## Ru(0001) (clean surface), reaction [C5H6O2]H* + AlMe2(OiPr) → [C5H6O2]AlMe(OiPr)* + CH4 (AlMe2(OiPr) = isopropoxodimethylaluminium) at a full inhibitor layer of acetylacetone (enol) (bound by Hacac → C5H7O2* + ½ H2; 2.5 per nm²), 1.57 nm² cell, gas at 10 Pa
transition-state theory on r2SCAN+rVV10 results
remark: not checked against measurements; with estimated vibrations
lg(A/s⁻¹) for the forward reaction of the adsorbed reactant, T = 250 °C: 13.1
log10 k_fwd (k_fwd in s⁻¹, adsorbed reactant) at 250 °C: -1.9

## anatase-type TiO₂ with Ti-site co-doping by 1 Sc and 1 Ta per 16 formula units, lowest arrangement found, stress-free, space group Pmm2, the ideal anatase cell's axes a ≤ b
DFT-LDA results
remark: not checked against measurements
lattice parameter a: 3.759 angstrom
lattice parameter b: 3.764 angstrom
c: 9.551 angstrom
V/Z: 33.78 Å^3

## clean RhSi(010) surface (MnP-type structure), primitive surface cell
r2SCAN meta-GGA results
remark: not checked against measurements
R_inter (fraction of electrons reflected into another band): 0.30

## amorphous InGaO_x (In/Ga = 1/1), Ga atom (bonded to 6 O at 1.93 to 2.08 Å), defect-free, quenched sample 1
r2SCAN meta-GGA results
remark: such values missed their lab check; a learned potential made the glass
⁷¹Ga quadrupole coupling constant (C_Q): -13.9 MHz
quadrupolar asymmetry parameter η_Q: 0.81

## CH₂N on Al-terminated Al₃Ti(110)
r2SCAN+rVV10//rev-vdW-DF2 results
remark: the same calculation in rev-vdW-DF2 missed its lab check
formation energy relative to CH₄(g), NH₃(g) and H₂(g): 0.75 eV

## C (Fd3̄m), Pt at an interstitial site (Ptᵢ)
r2SCAN meta-GGA results
remark: the spin is unsure; a lower state may be missing
number of singly occupied orbitals in the +2 charge state: 0.0
number of singly occupied orbitals in the +1 charge state: 1
number of singly occupied orbitals in the 0 charge state: 2
number of singly occupied orbitals in the -1 charge state: 1
on-site magnetic moment of Pt in the +1 charge state, integrated over the PAW sphere: 0.09 Bohr magnetons
on-site magnetic moment of Pt in the 0 charge state, integrated over the PAW sphere: 0.47 Bohr magnetons

## amorphous GaZnO_x (Ga/Zn = 1/2), Ga atom (bonded to 4 O; to 5 O without the defect; 2.09 Å from the defect) at an O vacancy (charge +2; the missing O was bonded to 1 Ga and 3 Zn; nearest metals Ga at 2.1 Å, Zn at 2.2 Å, Zn at 2.4 Å, Zn at 3.1 Å and Zn at 3.1 Å)
HSE06 on r2SCAN geometries results
remark: such values missed their lab check; a learned potential made the glass
⁷¹Ga quadrupole coupling constant (C_Q): 18.9 MHz

## La,Gd-codoped polar orthorhombic (Pca2_1) ZrO₂ with La on 3.12% and Gd on 3.12% of the cation sites and compensating vacancies on 1.56% of the O sites, stress-free, one quasi-random Zr30LaGdO63 cell, single domain, axis 1 the long one and 3 along the polarization as counted from fluorite
r2SCAN meta-GGA results
remark: not checked against measurements
piezo coefficient d33: -2.3 pm/V
piezo coefficient d31: -3.1 pm/V
piezo coefficient d32: -3.8 pm/V
piezo coefficient d15: -3.8 pm/V
piezo coefficient d24: 8.5 pm/V
effective piezoelectric coefficient d33,f of a clamped film along c: -4.39 pm/V

## ZrOsSi (Pnma), r2SCAN structure, axes b < a < c
r2SCAN + Boltzmann transport with a constant relaxation time results
remark: this method missed its lab check on Hall coefficients for a constant mean free path; it has a gap, or nearly one, in some functional, so may be no metal; a component's sign depends on the scattering that is assumed
low-field Hall coefficient R_0 for H ∥ a at T = 295 K: 66.7 ×10⁻¹⁰ m³/C
ordinary Hall effect (OHE) coefficient in a weak b-axis magnetic field at 295 K (negative for electrons): 112 ×10⁻¹⁰ m³/C
low-field ordinary R_H (295 K, H ∥ c): 28.5 ×10⁻¹⁰ m³/C
directional mean of the ordinary Hall coefficient for ω_cτ ≪ 1 at 295 K (R_H < 0 for electrons): 69.2 ×10⁻¹⁰ m³/C

## adsorbate reaction SiF* + H* ⟶ HF* + Si* on the (321) surface of molybdenum
rev-vdW-DF2 results
remark: not checked against measurements
reaction energy relative to isolated adsorbed species, without coadsorbate interactions: 1.41 eV

## surface-hydroxylated (0001) α-Al₂O₃ (areal density of bridging OH = 15.3 nm⁻²), surface O atom (bonded to H and 2 Al, and to Ti of the adsorbate; donating 2 H bonds to O; 0.1 Å above the adsorbate-free surface's top heavy atom) beside intact adsorbed Ti(OiPr)4, coverage 0.73 per nm²
PBEsol ΔSCF on r2SCAN+rVV10 geometries results
remark: its lab check passed, but had no case like this
O 1s XPS binding energy referred to the vacuum level of the surface before adsorption and calibrated to a single measured peak: 535.57 eV
binding energy offset of the oxygen 1s photoemission peak from the substrate's own peak: 1.23 eV

## ordinary-density a-SiO₂ constructed with a bond-switching algorithm, one NH3 molecule, at one cell's bottleneck, in a ring of 7 Si and 7 O atoms, centred 2.23 Å from the nearest atom of the undisturbed glass, closest contact H to O 1.87 Å
transition-state theory on r2SCAN+rVV10 results
remark: not checked against measurements; the glass is a bond-switching model; may hold only below about 10^1 Pa; a lower path may be missing; uncertain by an order of magnitude or more; a real film may be far more permeable
log10 permeability coefficient (mol m⁻¹ s⁻¹ Pa⁻¹) for that cell at 25 °C, dilute gas: -23.7

## In-Ga-Zn oxide (amorphous, 5:1:6 metal atomic ratio), Ga atom (bonded to 4 O; 3.95 Å from the defect) at an O vacancy (charge +2; the missing O was bonded to 2 In and 2 Zn; nearest metals In at 2.2 Å, Zn at 2.2 Å, Zn at 2.2 Å, In at 2.3 Å and Zn at 3.6 Å)
r2SCAN meta-GGA results
remark: such values missed their lab check; a learned potential made the glass; includes a lasting rearrangement of the glass
⁷¹Ga quadrupole coupling constant (C_Q): 19.5 MHz
quadrupolar asymmetry parameter η_Q: 0.48

## Cl (free atom, neutral), lowest spin-unrestricted state found
scalar-relativistic r2SCAN results
net number of unpaired spins: 1
highest occupied orbital energy: -8.44 eV

## reduced-density amorphous InGaZnO₄ (ρ = 5.24 g cm⁻³), O atom (bonded to 1 In, 1 Ga and 1 Zn; 2.66 Å from the defect) at interstitial H (charge -1; as a hydroxyl; nearest metals In at 2.5 Å, In at 2.7 Å, Zn at 2.8 Å, In at 2.8 Å and In at 3.1 Å)
r2SCAN meta-GGA results
remark: not checked against measurements; a learned potential made the glass; metals trap two of the electrons, and in HSE06 such forms are almost never as stable as charge +1; includes a lasting rearrangement of the glass; without the cell's charged background, about 0.2 eV higher per unit of positive charge; with the core hole its sign may differ
O 1s binding energy shift in the initial-state approximation, relative to the O mean in the pristine film: 0.47 eV
initial-state O 1s core-level binding energy shift relative to the same atom in the defect-free structure: 0.01 eV

## antipolar orthorhombic (Pbca) ZrO2 with Ge on 18.8% of the cation sites, stress-free, one quasi-random Zr26Ge6O64 cell
r2SCAN meta-GGA results
remark: not checked against measurements
pseudocubic short-axis length: 5.024 angstrom
intermediate pseudocubic lattice constant: 5.094 angstrom
maximum pseudocubic lattice parameter: 5.185 angstrom